Computed values

| compound | system | theory | remark | shortest edge of the pseudocubic cell [Å] | middle edge of the pseudocubic cell [Å] | longest edge of the pseudocubic cell [Å] |
|---|---|---|---|---|---|---|
| non-polar orthorhombic (Pbcn) HfO2 with Al on 6.25% of the cation sites and F on 3.12% of the anion sites | stress-free, one quasi-random Hf30Al2O62F2 cell | PBEsol | not checked against measurements | 4.882 | 5.171 | 5.686 |